DFT results

Q: What does GGA-PBE give for Mg4ZrN4 (P-43m)?
A: The mean electron effective mass is 0.40 m_e.

Task: estimate the r²SCAN result for BaHf2O6Sr (Amm2, #38).
Answer: mean electron effective mass 0.49 m_e

Task: estimate the rSCAN result for a nanosheet of OSn (+1% in-plane uniaxial strain perpendicular to the shortest lattice vector) (remark: doubtful: it relaxed to a cell whose proportions differ from the given one's by over 8%).
Answer: mean electron effective mass 0.52 m_e

Task: estimate the DFT-LDA result for GeSc2TiO6 (R3) (remark: doubtful).
Answer: mean electron effective mass 2.41 m_e

Task: estimate the LDA (VWN) result for InAl4N5 (R-3m).
Answer: mean electron effective mass 0.47 m_e

Task: estimate the GGA-PBE result for a nanosheet of CdO2Pb.
Answer: mean electron effective mass 0.67 m_e

Task: estimate the r²SCAN result for Cs2YAgF6 (Fm-3m).
Answer: mean electron effective mass 0.54 m_e

Task: estimate the DFT-LDA result for CNa4O6Zr (C2, #5) (under biaxial strain of -1.5% in the (010) plane).
Answer: mean electron effective mass 0.58 m_e

Task: estimate the DFT-LDA result for Al3AsP2 (Pmm2, #25) (+3.6% shear deformation between [001] and [100]).
Answer: mean electron effective mass 0.30 m_e

Task: estimate the SCAN result for MgZnTe2 (P-4m2) (+2.4% biaxial strain in the (110) plane, other dimensions held).
Answer: mean electron effective mass 0.14 m_e

Task: estimate the rev-vdW-DF2 result for ZnSnS2 (R3m).
Answer: mean electron effective mass 0.44 m_e

Task: estimate the GGA-PBE result for AsCl6K2Na (Fm-3m, #225).
Answer: mean electron effective mass 0.55 m_e

Q: What does GGA-PBEsol give for CdZnS2 (R3m)?
A: The mean electron effective mass is 0.14 m_e.

Q: What does AM05 give for Sr2ScNbO6 (I4/m) (remark: doubtful)?
A: The mean electron effective mass is 0.76 m_e.

Q: What does GGA-PBEsol give for CdMnS2 (Cm)?
A: The mean electron effective mass is 0.27 m_e.

Q: What does GLLB-SC give for Ge4SSe2Te (Pm)?
A: The mean electron effective mass is 0.27 m_e.